Computed values

r2SCAN+U gives iron(III) fluoride (Pm-3m) an antiferromagnetic ordering temperature of 459 K, a TMF of 656 K, a Curie–Weiss θ of -719 K, an energy span of the magnon dispersion of 68 meV and a maximum spin-wave velocity of 23 km/s. Measurements on FeF3 (FeF3 type, R-3c) find a Néel temperature of 363 K. Measurements on FeF3 (R-3c) find a Curie-Weiss temperature of -610 K (crystalline).